formula & space group & system & method & frequency of the lowest Γ-point optical mode (negative values denote imaginary frequencies) [cm-1] \\
\hline
AlScN$_2$ & P4/mmm & +1.6% biaxial (110) strain at constant perpendicular cell length & GGA-PBE & -48.43 \\
ReSSe & P-6m2 & - & PBE+D3(BJ) & 29.19 \\
niobium diselenide & - & atomically thin sheet & MS2 & 147.7 \\
hexagonal-diamond germanium & P6$_3$/mmc & +1.2% [11-20]/[0001] shear strain & Tersoff (force field) & 110.7 \\
VAl2 & P6/mmm & - & GGA-PBE & 27.90 \\
zirconium disulfide & P4$_2$/nmc & - & GGA-PBEsol & -47.78 \\
SnSb$_2$Te$_4$ & - & atomically thin sheet, biaxial in-plane strain ε = +1.6% & LDA & 33.47 \\
SnS2 & - & sheet, +0.75% biaxial strain in its plane & PW91 & 190.2 \\
β-tridymite silica & - & under uniaxial strain of -0.8% in the [0001] direction & PET-OMAD-S (machine-learned potential) & -95.15 \\
GeSi4C5 & P3m1 & - & PET-OMAD-S (machine-learned potential) & 128.9 \\
cubic BaZrO3 & Pm-3m & at 12 GPa & PET-OMat-S (machine-learned potential) & 131.7 \\
AlCo$_2$Ti & P4/mmm & - & LDA & 199.2 \\
PbYPS & P4/mmm & biaxially strained by -1.2% in the (001) plane & GGA-PBE & 62.09 \\
Sc$_2$O$_2$Se & I4/mmm & - & LDA & 48.65 \\
Fe$_2$BiScO$_6$ & R3 & - & CHGNet 0.3.0 (machine-learned potential) & 83.08 \\
RuIrTi$_2$Si$_4$ & Pm & - & PET-OMat-S (machine-learned potential) & 77.76 \\
W$_3$V & Cmmm & - & GGA-PBEsol & 98.80 \\
MoW & Cmmm & -4.5% biaxial (001) strain at constant perpendicular cell length & PET-OMat-S (machine-learned potential) & 158.2 \\
B$_2$NP & R3m & +2.4% [0001] uniaxial strain, lateral dimensions fixed & GFN1-xTB (tight binding) & 285.6 \\
indium gallium aluminum selenide (In$_2$GaAlSe$_6$) & R3, rhombohedral & - & SevenNet-l3i5 (machine-learned potential) & 36.17 \\
AlInPSb & P3m1 & - & PBE+D3(BJ) & 46.92 \\
AlIn$_6$BN$_8$ & P-42m & - & GFN1-xTB (tight binding) & 72.47 \\
Hg3ZnTe4 & Cmmm & - & PET-MAD-S 1.6 (machine-learned potential) & -45.61 \\
BiNiSc & F-43m & same cell size and shape as ScNiSb & LDA & 215.6 \\